Q: What does DFT (LDA) give for Nb2TaTi3C6 (space group P-6m2, No. 187)?
A: The atomic volume is 11.2 Å³/atom.

Task: estimate the DFT-PBE result for Zn2CuTe3 (space group P3m1, No. 156) (at 2 GPa).
Answer: atomic volume 26.9 Å³/atom